r2SCAN + spin-orbit coupling run on SeS in P1, No. 1, conduction electrons finished: Seebeck coefficient at 300 K (doping 1e+18 per cm³) = -562 μV/K, Seebeck coefficient at 300 K (doping 1e+19 per cm³) = -365 μV/K, Seebeck coefficient at 300 K (doping 1e+20 per cm³) = -181 μV/K, Seebeck coefficient at 300 K (doping 1e+21 per cm³) = -70 μV/K
hybrid DFT (HSE06) run on Mg2MnN2 in C2/m finished: electronic permittivity = 11.8, refractive index = 3.43, birefringence = 1.172, reflectance below the gap = 0.301, electronic polarisability = 11.1 Å³ per formula unit
r2SCAN + spin-orbit coupling run on RuSbP in Pmn21, No. 31, conduction electrons (remark: The undoped crystal's own electrons and holes change the coefficient by 10 μV/K or more up to 10¹⁸ per cm³ at 300 K, up to 10²⁰ at 600 K and up to 10²⁰ at 900 K, and the second set's often at heavier doping and lower temperature too. Those values hang on the gap, and on giving electrons and holes the same relaxation time. r2SCAN usually makes a gap too narrow. HSE06 gives these bands a gap of 0.61 eV) finished: Seebeck coefficient at 300 K (doping 1e+18 per cm³) = -366 μV/K, Seebeck coefficient at 300 K (doping 1e+19 per cm³) = -313 μV/K, Seebeck coefficient at 300 K (doping 1e+20 per cm³) = -152 μV/K, Seebeck coefficient at 300 K (doping 1e+21 per cm³) = -48 μV/K
DFT (r2SCAN) run on Ca3WO6 in R-3, No. 148 finished: strongest infrared line = 356 cm-1, strongest infrared line's intensity = 3012 km/mol, total infrared intensity = 9772 km/mol, highest polar longitudinal frequency = 731 cm-1